r2SCAN, from the optical spectrum gives LaTh4N5 in I4/m a plasma energy of the free electrons of 5.79 eV. r2SCAN, from the optical spectrum predicts that L21 Co2TiGe has a plasma energy of the free electrons of 2.95 eV. r2SCAN, from the optical spectrum gives HfTa3Si2 in Fmm2 a plasma energy of the free electrons of 3.89 eV. r2SCAN, from the optical spectrum predicts that Zr5BSb3 in P6_3/mcm has a plasma energy of the free electrons of 2.43 eV. r2SCAN+rVV10, from the optical spectrum gives Fe2Zn in P-3m1 a plasma energy of the free electrons of 6.55 eV. r2SCAN, from the optical spectrum gives Nb3Zn3N in Fd-3m a plasma energy of the free electrons of 2.19 eV. r2SCAN+rVV10, from the optical spectrum predicts that Li3IrIn4 in I4/mmm has a plasma energy of the free electrons of 5.02 eV. r2SCAN+rVV10, from the optical spectrum predicts that L12 Ni3Si has a plasma energy of the free electrons of 2.00 eV. r2SCAN, from the optical spectrum gives Nb3Cr3N in Fd-3m a plasma energy of the free electrons of 1.89 eV. r2SCAN, from the optical spectrum predicts that Fe6Ga in R-3m has a plasma energy of the free electrons of 5.45 eV. r2SCAN, from the optical spectrum gives Hf4NbN4 in I4/m a plasma energy of the free electrons of 3.84 eV. r2SCAN, from the optical spectrum predicts that Sr3GaGe3 in Imm2 has a plasma energy of the free electrons of 2.86 eV. r2SCAN, from the optical spectrum gives Mo5SiB2 in I4/mcm a plasma energy of the free electrons of 4.79 eV. r2SCAN, from the optical spectrum predicts that Co2FeAl in Fm-3m has a plasma energy of the free electrons of 5.73 eV. r2SCAN, from the optical spectrum gives Fe13Ge2 in C2/m (wavelength: 633, thickness: 10) a plasma energy of the free electrons of 4.24 eV. r2SCAN, from the optical spectrum gives Ba4SnSb in I4mm a plasma energy of the free electrons of 1.46 eV. r2SCAN, from the optical spectrum predicts that Ti4CO in I41md has a plasma energy of the free electrons of 2.72 eV. r2SCAN, from the optical spectrum gives Hf2CuGa3 in Cm a plasma energy of the free electrons of 3.71 eV. r2SCAN, from the optical spectrum predicts that Heusler Co2FeGe in Fm-3m has a plasma energy of the free electrons of 5.92 eV. r2SCAN, from the optical spectrum predicts that Hf4Al2CN in P-3m1 has a plasma energy of the free electrons of 4.01 eV. r2SCAN, from the optical spectrum predicts that η-W4Co2C has a plasma energy of the free electrons of 2.86 eV. r2SCAN+rVV10, from the optical spectrum gives LiLa3Se4 in Pm-3m a plasma energy of the free electrons of 4.06 eV. r2SCAN+rVV10, from the optical spectrum predicts that La10C4I15 in P-1 has a plasma energy of the free electrons of 0.77 eV. r2SCAN, from the optical spectrum gives Ni7As in Fm-3m a plasma energy of the free electrons of 4.22 eV.